First-principles data

We ran PBEsol + non-self-consistent spin-orbit coupling on rescaled r2SCAN geometries on a freestanding 0.65 nm thick membrane with (11-20) surface orientation, made of Pd2Si (palladium silicide) [P-62m] (thickness: 10 atomic layers, non-equivalent faces, top termination: Pd, cut 0.44 Å above the next Pd layer, T = 300 K, J ∥ [0001]) (remark: not checked against measurements) and found that its ballistic conductance per width (Fermi level shifted by -0.2 eV) is 5.19 G₀/nm, its ballistic conductance per width (Fermi level shifted by -0.1 eV) is 5.26 G₀/nm, its ballistic conductance per width (Fermi level shifted by +0.1 eV) is 4.12 G₀/nm and its ballistic conductance per width (Fermi level shifted by +0.2 eV) is 3.66 G₀/nm.

We ran RPBE on rescaled r2SCAN geometries on a freestanding 0.72 nm thick membrane with (110) surface orientation, made of Al3Sc (scandium trialuminide) [Pm-3m] (5 atomic planes, Al termination on each side, ordered O adsorption on the top surface at 4.2 atoms nm⁻², [001] transport at 300 K) (remark: not checked against measurements) and found that its ballistic conductance per width is 3.25 G₀/nm, its ballistic conductance per cross-sectional area is 0.344 ×10¹⁵ S/m², its ratio to the bulk's ballistic conductance per area is 0.600, its ratio to the bulk's conductivity (at the same constant relaxation time) is 0.367 and its ratio to the clean film's ballistic conductance (along the same crystal direction) is 0.444.

We ran PBEsol + non-self-consistent spin-orbit coupling on rescaled r2SCAN geometries on a freestanding 2.37 nm thick membrane with (100) surface orientation, made of Mo (molybdenum) [Im-3m] (thickness 15 ML, temperature 300 K, current direction [001]) (remark: not checked against measurements) and found that its ballistic conductance per width (Fermi level shifted by -0.2 eV) is 22.9 G₀/nm, its ballistic conductance per width (Fermi level shifted by -0.1 eV) is 22.0 G₀/nm, its ballistic conductance per width (Fermi level shifted by +0.1 eV) is 25.4 G₀/nm and its ballistic conductance per width (Fermi level shifted by +0.2 eV) is 27.6 G₀/nm.

When a freestanding 1.09 nm thick membrane with (110) surface orientation, made of Ir (iridium) [Fm-3m] (thickness 8 ML, temperature 300 K, current direction [001]) is calculated with PBEsol on rescaled r2SCAN geometries (remark: not checked against measurements; a lower magnetic state may have been missed; functionals differ widely on its moments), the ballistic conductance per width is 19.6 G₀/nm, the ballistic conductance per cross-sectional area is 1.40 ×10¹⁵ S/m², the ratio to the bulk's ballistic conductance per area is 0.682 and the ratio to the bulk's conductivity (at the same constant relaxation time) is 0.375.

We ran PBEsol + non-self-consistent spin-orbit coupling on rescaled r2SCAN geometries on a freestanding 0.94 nm thick membrane with (110) surface orientation, made of Ta (tantalum) [Im-3m] (thickness 4 ML, temperature 300 K, current direction [1-1-1]) (remark: not checked against measurements) and found that its ballistic conductance per width is 16.0 G₀/nm, its ballistic conductance per cross-sectional area is 1.34 ×10¹⁵ S/m², its ratio to the bulk's ballistic conductance per area is 0.737 and its ratio to the bulk's conductivity (at the same constant relaxation time) is 0.565.

We ran DFT (r2SCAN) on a freestanding 1.06 nm thick membrane with (110) surface orientation, made of Ir-Al compound IrAl [Pm-3m] (5 atomic planes, ordered array of 7.9 N adatoms per nm² on the upper surface, at 300 K, current flow in the [001] direction) (remark: not checked against measurements; the adsorbed layer is unstable against desorbing as molecules) and found that its ballistic conductance per width is 8.75 G₀/nm, its ballistic conductance per cross-sectional area is 0.641 ×10¹⁵ S/m², its ratio to the bulk's ballistic conductance per area is 1.99, its ratio to the bulk's conductivity (at the same constant relaxation time) is 2.04 and its ratio to the clean film's ballistic conductance (along the same crystal direction) is 0.810.

When a free-standing 1.84 nm thick (100) film of CoAl [Pm-3m] (13 atomic layers, both faces Al-terminated, 300 K, current along [011]) is calculated with r2SCAN on rescaled PBEsol geometries (remark: not checked against measurements), the ballistic conductance per width (Fermi level shifted by -0.2 eV) is 11.8 G₀/nm, the ballistic conductance per width (Fermi level shifted by -0.1 eV) is 11.7 G₀/nm, the ballistic conductance per width (Fermi level shifted by +0.1 eV) is 11.4 G₀/nm and the ballistic conductance per width (Fermi level shifted by +0.2 eV) is 13.8 G₀/nm.

We ran PBEsol on rescaled r2SCAN geometries on a free-standing 4.91 nm thick (111) film of CoSi2 [Fm-3m] (48 atomic layers, both faces Si-terminated and cut 0.77 Å above the next Co layer, 300 K, current along [10-1]) (remark: not checked against measurements) and found that its ballistic conductance per width is 47.2 G₀/nm, its ballistic conductance per cross-sectional area is 0.744 ×10¹⁵ S/m², its ratio to the bulk's ballistic conductance per area is 0.926 and its ratio to the bulk's conductivity (at the same constant relaxation time) is 0.761.

When a freestanding 0.75 nm thick membrane with (100) surface orientation, made of RuAl (ruthenium aluminide) [Pm-3m] (5 atomic layers, Al-terminated on both sides, T = 300 K, transport along [010]) is calculated with RPBE on rescaled r2SCAN geometries (remark: not checked against measurements), the ballistic conductance per width is 4.76 G₀/nm, the ballistic conductance per cross-sectional area is 0.489 ×10¹⁵ S/m², the ratio to the bulk's ballistic conductance per area is 0.394 and the ratio to the bulk's conductivity (at the same constant relaxation time) is 0.451.

We ran PBEsol on rescaled r2SCAN geometries on a freestanding 0.84 nm thick membrane with (10-10) surface orientation, made of MoP (molybdenum phosphide) [P-6m2] (6 atomic planes, asymmetric terminations, P-terminated upper surface with an ordered array of 9.7 Cl adatoms per nm², 300 K, current parallel to [1-210]) (remark: not checked against measurements; the adsorbed atoms are so close that they probably repel and overlap) and found that its ballistic conductance per width is 7.53 G₀/nm, its ballistic conductance per cross-sectional area is 0.699 ×10¹⁵ S/m², its ratio to the bulk's ballistic conductance per area is 1.11, its ratio to the bulk's conductivity (at the same constant relaxation time) is 0.686 and its ratio to the clean film's ballistic conductance (along the same crystal direction) is 0.948.

When a freestanding 1.13 nm thick membrane with (112) surface orientation, made of NbAs (niobium arsenide) [I4_1md] (10 atomic layers thick, inequivalent surfaces, Nb termination on top, current in the [1-10] direction at 300 K) is calculated with RPBE on rescaled r2SCAN geometries (remark: not checked against measurements; functionals differ widely on its moments), the ballistic conductance per width is 1.95 G₀/nm, the ballistic conductance per cross-sectional area is 0.133 ×10¹⁵ S/m², the ratio to the bulk's ballistic conductance per area is 2.20, the ratio to the bulk's conductivity (at the same constant relaxation time) is 0.500 and the share of the ballistic conductance in the majority spin channel is 51 %.

We ran RPBE on rescaled r2SCAN geometries on a freestanding 2.3 nm thick membrane with (111) surface orientation, made of Al (aluminum) [Fm-3m] (thickness 10 ML, temperature 300 K, current direction [10-1]) (remark: not checked against measurements) and found that its ballistic conductance per width (Fermi level shifted by -0.2 eV) is 34.7 G₀/nm, its ballistic conductance per width (Fermi level shifted by -0.1 eV) is 34.7 G₀/nm, its ballistic conductance per width (Fermi level shifted by +0.1 eV) is 34.4 G₀/nm and its ballistic conductance per width (Fermi level shifted by +0.2 eV) is 37.0 G₀/nm.

When a free-standing 0.84 nm thick (001) film of NiSi [Pnma] (12 atomic layers, both faces Si-terminated and cut 0.59 Å above the next Ni layer, with 5.9 O atoms/nm² adsorbed in an ordered layer on the top face, 300 K, current along [100]) is calculated with RPBE on rescaled r2SCAN geometries (remark: not checked against measurements), the ballistic conductance per width is 4.66 G₀/nm, the ballistic conductance per cross-sectional area is 0.425 ×10¹⁵ S/m², the ratio to the bulk's ballistic conductance per area is 0.667 and the ratio to the bulk's conductivity (at the same constant relaxation time) is 0.390.

When a freestanding 2.19 nm thick membrane with (100) surface orientation, made of Pt-Al compound PtAl [P2_13] (18 atomic layers, both surfaces Al/Pt-terminated and cut 0.92 Å above the next Al/Pt plane, T = 300 K, transport along the lower-conductivity in-plane <100> direction) is calculated with DFT (r2SCAN) (remark: not checked against measurements), the ballistic conductance per width (Fermi level shifted by -0.2 eV) is 7.24 G₀/nm, the ballistic conductance per width (Fermi level shifted by -0.1 eV) is 6.04 G₀/nm, the ballistic conductance per width (Fermi level shifted by +0.1 eV) is 5.33 G₀/nm and the ballistic conductance per width (Fermi level shifted by +0.2 eV) is 6.23 G₀/nm.

We ran RPBE on rescaled r2SCAN geometries on a freestanding 0.66 nm thick membrane with (100) surface orientation, made of CoSi (cobalt monosilicide) [P2_13] (ordered adsorption of 5.2 H atoms per nm² on the upper surface of a film 12 atomic layers thick, both surfaces ending in Co/Si and cut 0.87 Å above the next Co/Si layer, current flow at 300 K along the in-plane <100> direction that conducts less) (remark: not checked against measurements) and found that its ballistic conductance per width is 2.54 G₀/nm, its ballistic conductance per cross-sectional area is 0.294 ×10¹⁵ S/m², its ratio to the bulk's ballistic conductance per area is 3.91, its ratio to the bulk's conductivity (at the same constant relaxation time) is 3.20 and its share of the ballistic conductance in the majority spin channel is 46 %.

When a freestanding 1.12 nm thick membrane with (110) surface orientation, made of W (tungsten) [Im-3m] (thickness 5 ML, temperature 300 K, current direction [001]) is calculated with PBEsol + non-self-consistent spin-orbit coupling on rescaled r2SCAN geometries (remark: not checked against measurements), the ballistic conductance per width (Fermi level shifted by -0.2 eV) is 14.6 G₀/nm, the ballistic conductance per width (Fermi level shifted by -0.1 eV) is 14.9 G₀/nm, the ballistic conductance per width (Fermi level shifted by +0.1 eV) is 17.7 G₀/nm and the ballistic conductance per width (Fermi level shifted by +0.2 eV) is 18.4 G₀/nm.

We ran RPBE on rescaled r2SCAN geometries on a freestanding 1.79 nm thick membrane with (100) surface orientation, made of NiSi2 (nickel disilicide) [Fm-3m] (13 atomic layers, Si-terminated on both sides, T = 300 K, transport along [011]) (remark: not checked against measurements) and found that its ballistic conductance per width (Fermi level shifted by -0.2 eV) is 14.4 G₀/nm, its ballistic conductance per width (Fermi level shifted by -0.1 eV) is 15.4 G₀/nm, its ballistic conductance per width (Fermi level shifted by +0.1 eV) is 16.7 G₀/nm and its ballistic conductance per width (Fermi level shifted by +0.2 eV) is 16.4 G₀/nm.

We ran DFT (PBEsol) on a free-standing 1.2 nm thick (111) film of Co [Fm-3m] (6 atomic layers, 300 K, current along [1-21]) (remark: not checked against measurements) and found that its ballistic conductance per width is 18.8 G₀/nm, its ballistic conductance per cross-sectional area is 1.21 ×10¹⁵ S/m², its ratio to the bulk's ballistic conductance per area is 0.723, its ratio to the bulk's conductivity (at the same constant relaxation time) is 0.826 and its share of the ballistic conductance in the majority spin channel is 41 %.

When a freestanding 0.2 nm thick membrane with (110) surface orientation, made of NiAl (nickel monoaluminide) [Pm-3m] (1 ML, T = 300 K, I ∥ [001]) is calculated with DFT (r2SCAN) (remark: not checked against measurements), the ballistic conductance per width (Fermi level shifted by -0.2 eV) is 2.60 G₀/nm, the ballistic conductance per width (Fermi level shifted by -0.1 eV) is 2.28 G₀/nm, the ballistic conductance per width (Fermi level shifted by +0.1 eV) is 2.14 G₀/nm and the ballistic conductance per width (Fermi level shifted by +0.2 eV) is 2.25 G₀/nm.

When a free-standing 2.99 nm thick (0001) film of Ru [P63/mmc] (14 atomic layers, 300 K, current along [1-100]) is calculated with DFT (r2SCAN) (remark: not checked against measurements), the ballistic conductance per width is 56.8 G₀/nm, the ballistic conductance per cross-sectional area is 1.47 ×10¹⁵ S/m², the ratio to the bulk's ballistic conductance per area is 1.05 and the ratio to the bulk's conductivity (at the same constant relaxation time) is 0.922.

When a freestanding 1.1 nm thick membrane with (111) surface orientation, made of Rh (rhodium) [Fm-3m] (5 atomic planes, ordered array of 8 O adatoms per nm² on the upper surface, at 300 K, current flow in the [1-21] direction) is calculated with DFT (r2SCAN) (remark: not checked against measurements; magnetic here, unlike the bulk, perhaps spuriously; functionals differ widely on its moments), the ballistic conductance per width is 22.2 G₀/nm, the ballistic conductance per cross-sectional area is 1.57 ×10¹⁵ S/m², the ratio to the bulk's ballistic conductance per area is 0.680, the ratio to the bulk's conductivity (at the same constant relaxation time) is 0.503, the share of the ballistic conductance in the majority spin channel is 49 % and the ratio to the clean film's ballistic conductance (along the same crystal direction) is 0.904.

When a free-standing 0.86 nm thick (0001) film of Os [P63/mmc] (4 atomic layers, 300 K, current along [1-100]) is calculated with RPBE on rescaled r2SCAN geometries (remark: not checked against measurements), the ballistic conductance per width (Fermi level shifted by -0.2 eV) is 17.5 G₀/nm, the ballistic conductance per width (Fermi level shifted by -0.1 eV) is 16.2 G₀/nm, the ballistic conductance per width (Fermi level shifted by +0.1 eV) is 16.4 G₀/nm and the ballistic conductance per width (Fermi level shifted by +0.2 eV) is 17.9 G₀/nm.

When a freestanding 0.22 nm thick membrane with (0001) surface orientation, made of NbSi2 (niobium disilicide) [P6_222] (1 ML, T = 300 K, I ∥ [11-20]) is calculated with PBEsol on rescaled r2SCAN geometries (remark: not checked against measurements; another spin state competes), the ballistic conductance per width (Fermi level shifted by -0.2 eV) is 4.97 G₀/nm, the ballistic conductance per width (Fermi level shifted by -0.1 eV) is 5.63 G₀/nm, the ballistic conductance per width (Fermi level shifted by +0.1 eV) is 4.81 G₀/nm and the ballistic conductance per width (Fermi level shifted by +0.2 eV) is 4.20 G₀/nm.

When a freestanding 0.76 nm thick membrane with (110) surface orientation, made of Cu (copper) [Fm-3m] (6 atomic planes, ordered array of 5.5 N adatoms per nm² on the upper surface, at 300 K, current flow in the [1-10] direction) is calculated with DFT (r2SCAN) (remark: not checked against measurements; the adsorbed layer is unstable against desorbing as molecules), the ballistic conductance per width is 4.05 G₀/nm, the ballistic conductance per cross-sectional area is 0.413 ×10¹⁵ S/m², the ratio to the bulk's ballistic conductance per area is 0.352, the ratio to the bulk's conductivity (at the same constant relaxation time) is 0.189 and the ratio to the clean film's ballistic conductance (along the same crystal direction) is 0.311.

We ran RPBE on rescaled r2SCAN geometries on a free-standing 1.17 nm thick (001) film of WSi2 [I4/mmm] (9 atomic layers, both faces Si-terminated and cut 1.29 Å above the next W layer, 300 K, current along [110]) (remark: not checked against measurements) and found that its ballistic conductance per width is 6.15 G₀/nm, its ballistic conductance per cross-sectional area is 0.403 ×10¹⁵ S/m², its ratio to the bulk's ballistic conductance per area is 3.03 and its ratio to the bulk's conductivity (at the same constant relaxation time) is 1.80.

We ran DFT (r2SCAN) on a freestanding 0.23 nm thick membrane with (112) surface orientation, made of Al3Ti (titanium trialuminide) [I4/mmm] (D022 structure, 1 atomic layer, 300 K, current along [11-1]) (remark: not checked against measurements; magnetic here, unlike the bulk, perhaps spuriously) and found that its ballistic conductance per width (Fermi level shifted by -0.2 eV) is 2.56 G₀/nm, its ballistic conductance per width (Fermi level shifted by -0.1 eV) is 2.66 G₀/nm, its ballistic conductance per width (Fermi level shifted by +0.1 eV) is 2.67 G₀/nm and its ballistic conductance per width (Fermi level shifted by +0.2 eV) is 2.43 G₀/nm.

We ran r2SCAN on rescaled PBEsol geometries on a freestanding 1.76 nm thick membrane with (100) surface orientation, made of Pt (platinum) [Fm-3m] (thickness 9 ML, temperature 300 K, current direction [001]) (remark: not checked against measurements) and found that its ballistic conductance per width is 36.5 G₀/nm, its ballistic conductance per cross-sectional area is 1.59 ×10¹⁵ S/m², its ratio to the bulk's ballistic conductance per area is 0.770 and its ratio to the bulk's conductivity (at the same constant relaxation time) is 0.564.

We ran PBEsol on rescaled r2SCAN geometries on a freestanding 0.23 nm thick membrane with (110) surface orientation, made of MoSi2 (molybdenum disilicide) [I4/mmm] (1 ML, T = 300 K, I ∥ [1-10]) (remark: not checked against measurements) and found that its ballistic conductance per width (Fermi level shifted by -0.2 eV) is 4.45 G₀/nm, its ballistic conductance per width (Fermi level shifted by -0.1 eV) is 4.81 G₀/nm, its ballistic conductance per width (Fermi level shifted by +0.1 eV) is 5.48 G₀/nm and its ballistic conductance per width (Fermi level shifted by +0.2 eV) is 5.40 G₀/nm.